Calculated properties

formula & symmetry & case & functional & remark & result & measured \\
\hline
ordered Ta$_{2}$Ga$_{0.5}$In$_{0.5}$C & No. 187 & in the unit cell of Ta$_{4}$GaAlC$_{2}$ & r2SCAN meta-GGA & - & near-Fermi-level density of states (DOS, window half-width ≈ 0.2 eV) 0.359 states/eV per atom & - \\
niobium iron nickel silicide NbFeNiSi$_{2}$ & No. 119 & in the unit cell of ZrFeNiSi$_{2}$ & optPBE-vdW & - & near-Fermi-level density of states (DOS, window half-width ≈ 0.2 eV) 0.698 states/eV per atom & - \\
vanadium sulfide V$_{3}$S$_{2}$ & No. 139 & P = 6 GPa & HSE12s & - & near-Fermi-level density of states (DOS, window half-width ≈ 0.2 eV) 0.480 states/eV per atom & - \\
WAlSe4 & Cmmm & - & GGA-PBEsol & - & near-Fermi-level density of states (DOS, window half-width ≈ 0.2 eV) 0.701 states/eV per atom & - \\
ZnSc$_{2}$In intermetallic & No. 63 & - & optB88-vdW & doubtful: the cells may differ in a second way, such as a distortion that only some of them made, so their differences needn't come from the stated change & near-Fermi-level density of states (DOS, window half-width ≈ 0.2 eV) 0.840 states/eV per atom & - \\
WSnS$_{3}$Se & No. 156 & - & r2SCAN+rVV10 & - & near-Fermi-level density of states (DOS, window half-width ≈ 0.2 eV) 0.256 states/eV per atom & - \\
BaCuSn & P-6m2 & - & WC & - & near-Fermi-level density of states (DOS, window half-width ≈ 0.2 eV) 0.903 states/eV per atom; ⟨v$_{F}$⟩ 3.415 10⁵ m/s & - \\
Mg3ZnN & Pm-3m & - & DFT-LDA & - & near-Fermi-level density of states (DOS, window half-width ≈ 0.2 eV) 0.330 states/eV per atom & - \\
BaCuZnAs2 & I-4m2 & - & GGA-PBEsol & - & near-Fermi-level density of states (DOS, window half-width ≈ 0.2 eV) 0.377 states/eV per atom; modulus of rigidity (Hill average) 26.50 GPa; E$_{VRH}$ 69.50 GPa; elastic stiffness coefficient c$_{11}$ 122.3 GPa; elastic stiffness coefficient c$_{12}$ 26.19 GPa; elastic stiffness coefficient c$_{13}$ 51.79 GPa & - \\
ScPt$_{2}$Pb intermetallic & No. 225 & in the unit cell of ScCo$_{2}$Pb & r2SCAN meta-GGA & - & near-Fermi-level density of states (DOS, window half-width ≈ 0.2 eV) 0.426 states/eV per atom; ⟨v$_{F}$⟩ 7.187 10⁵ m/s & - \\
ScTiAg & P4/nmm & - & HISS & - & near-Fermi-level density of states (DOS, window half-width ≈ 0.2 eV) 0.548 states/eV per atom & - \\
ScY$_{3}$Ag$_{2}$ intermetallic & No. 123 & in the unit cell of LaY$_{3}$Ag$_{2}$ & rSCAN & - & near-Fermi-level density of states (DOS, window half-width ≈ 0.2 eV) 1.204 states/eV per atom & - \\
indium tin antimonide InSnSb & No. 186 & uniaxial strain ε = -2.4% along [0001] & HSEsol+SOC & doubtful & near-Fermi-level density of states (DOS, window half-width ≈ 0.2 eV) 0.341 states/eV per atom & - \\
ordered Ru$_{2}$Ge$_{0.5}$Si$_{0.5}$ & No. 123 & - & HSE06 hybrid DFT & - & near-Fermi-level density of states (DOS, window half-width ≈ 0.2 eV) 0.906 states/eV per atom & - \\
Y$_{2}$ZnPd$_{3}$ intermetallic & No. 166 & - & PBEsol+SOC & - & near-Fermi-level density of states (DOS, window half-width ≈ 0.2 eV) 0.512 states/eV per atom & - \\
zirconium niobium antimonide ZrNbSb & No. 139 & -1% (100) biaxial strain & r2SCAN meta-GGA & - & near-Fermi-level density of states (DOS, window half-width ≈ 0.2 eV) 0.516 states/eV per atom; strain energy 1.951 meV atom⁻¹; mean in-plane stress σ$_{∥}$ (positive = tensile) -1.442 GPa & - \\
L12 PtFe$_{3}$ & No. 221 & +3% biaxial (111) strain at constant perpendicular cell length & r2SCAN meta-GGA & - & near-Fermi-level density of states (DOS, window half-width ≈ 0.2 eV) 0.745 states/eV per atom; ⟨v$_{F}$⟩ 3.227 10⁵ m/s; DOS spin polarization near E$_{F}$ -74.47 %; largest local magnetic moment (spin contribution) 3.168 μB; strain energy 18.86 meV atom⁻¹; mean in-plane stress σ$_{∥}$ (positive = tensile) 7.826 GPa & unstrained PtFe3 (Cu3Au type, Pm-3m): ordered moment 2.7 μB (for Fe, 4.2 K, atomically ordered) \\
NaIr$_{2}$ intermetallic & No. 227 & - & r2SCAN+SOC & - & near-Fermi-level density of states (DOS, window half-width ≈ 0.2 eV) 1.012 states/eV per atom & - \\
Ag$_{4}$Al intermetallic & No. 71 & - & HSE06 hybrid DFT & - & near-Fermi-level density of states (DOS, window half-width ≈ 0.2 eV) 0.216 states/eV per atom & - \\
ordered BaSi$_{0.5}$Ge$_{0.5}$ & No. 38 & - & DFT-LDA & - & near-Fermi-level density of states (DOS, window half-width ≈ 0.2 eV) 0.342 states/eV per atom & - \\
niobium copper nitride Nb$_{3}$CuN & No. 221 & - & HSE06 hybrid DFT & - & near-Fermi-level density of states (DOS, window half-width ≈ 0.2 eV) 0.712 states/eV per atom & - \\
BaMgAu$_{2}$Al$_{2}$ intermetallic & No. 164 & - & DFT-LDA & - & near-Fermi-level density of states (DOS, window half-width ≈ 0.2 eV) 0.456 states/eV per atom & - \\
Mo$_{2}$TaS$_{5}$Se & No. 156 & - & DFT-LDA & - & near-Fermi-level density of states (DOS, window half-width ≈ 0.2 eV) 0.280 states/eV per atom & - \\
Sn2GePb5 & Cmm2 & +3% biaxial strain in the (001) plane, other dimensions held & HSE06 hybrid DFT & - & near-Fermi-level density of states (DOS, window half-width ≈ 0.2 eV) 0.171 states/eV per atom; strain energy 15.17 meV atom⁻¹; mean in-plane stress σ$_{∥}$ (positive = tensile) 2.016 GPa & - \\
scandium zirconium silicide ScZr$_{2}$Si & No. 119 & in the unit cell of ScZr$_{2}$Al & DFT-LDA & - & near-Fermi-level density of states (DOS, window half-width ≈ 0.2 eV) 1.039 states/eV per atom; ⟨v$_{F}$⟩ 2.746 10⁵ m/s & - \\
Hf3TaO & Pm-3m & - & HSE06 hybrid DFT & - & near-Fermi-level density of states (DOS, window half-width ≈ 0.2 eV) 0.342 states/eV per atom & - \\
magnesium nickel phosphide MgNiP & No. 187 & - & SCAN & - & near-Fermi-level density of states (DOS, window half-width ≈ 0.2 eV) 0.382 states/eV per atom; ⟨v$_{F}$⟩ 7.282 10⁵ m/s & - \\
aluminum diboride & No. 191 & - & SCAN & - & near-Fermi-level density of states (DOS, window half-width ≈ 0.2 eV) 0.123 states/eV per atom & - \\
CuZn2Si & Pmm2 & - & DFT-LDA & - & near-Fermi-level density of states (DOS, window half-width ≈ 0.2 eV) 0.295 states/eV per atom; ⟨v$_{F}$⟩ 9.501 10⁵ m/s & - \\
marcasite iridium pernitride & - & - & GGA-PBEsol & - & near-Fermi-level density of states (DOS, window half-width ≈ 0.2 eV) 0.353 states/eV per atom & - \\
Mg3Rh2Ir & Cmmm & - & HSE06 hybrid DFT & - & near-Fermi-level density of states (DOS, window half-width ≈ 0.2 eV) 0.371 states/eV per atom & - \\
silver zinc gallium selenide AgZnGaSe$_{3}$ & No. 8 & - & vdW-DF-cx & - & near-Fermi-level density of states (DOS, window half-width ≈ 0.2 eV) 0.029 states/eV per atom & - \\